Within hybrid DFT (HSE06), monoclinic Li3PSSe3 (space group Cm) is found to have a computed smallest direct gap of 3.120 eV and a harmonic mean of the directional hole effective masses of 1.072 m_0.

rhombohedral In3Al5P6As2 (space group R3m) was studied in PET-MAD-S 1.6 (machine-learned potential), where its second-order elastic constant C44 equals 33.41 GPa, its Poisson's ratio from the Hill-averaged bulk and shear moduli equals 0.273, its Vickers hardness (empirical model) equals 5.724 GPa, its polycrystalline longitudinal sound velocity equals 5.750 km s⁻¹, its polycrystalline transverse sound velocity equals 3.211 km s⁻¹ and its θ_D from elastic constants equals 374.2 K.